Computed values

Crystal  Symmetry  System  Method  Remark  Result  lab value
ordered Ni3Ge0.5Si0.5  P4/mmm  (001) in-plane biaxial strain of -2.4%  DFT-PBEsol  doubtful  density of states N(E) averaged over approximately EF ± 0.2 eV 0.429 states/eV per atom  -
Tc-Al compound Tc2Al  I4/mmm  -1.5% uniaxial strain parallel to [001]  DFT-PBEsol  -  density of states N(E) averaged over approximately EF ± 0.2 eV 0.543 states/eV per atom; average band velocity magnitude at EF 4.384 10⁵ m/s; elastic strain energy 1.669 meV per atom; uniaxial stress (tension positive) -2.444 GPa  -
ordered Ta0.25Nb0.75C  Pmmm  -  DFT-r2SCAN  -  density of states N(E) averaged over approximately EF ± 0.2 eV 0.333 states/eV per atom  -
L10 NiFe  P4/mmm  +1% biaxial strain in the (001) plane  DFT-PBE  -  density of states N(E) averaged over approximately EF ± 0.2 eV 0.665 states/eV per atom; average band velocity magnitude at EF 4.499 10⁵ m/s; spin polarization P close to the Fermi level -50.53 %; maximum local spin moment 2.830 μ_B; elastic strain energy 1.769 meV per atom; average in-plane normal stress (+ tensile, − compressive) 2.685 GPa  unstrained Fe0.5Ni0.5 (alloy, Fm-3m): ordered moment 2.6 μB (for Fe, neutron diffraction and magnetometry)